DFT results

* NaLiLaBiSe<sub>4</sub> in Pm, (2+2) SL: HSE06 hybrid DFT mean Li–neighbor distance (6 nearest neighbors) 2.935 angstrom, mean Na–neighbor distance (6 nearest neighbors) 3.026 angstrom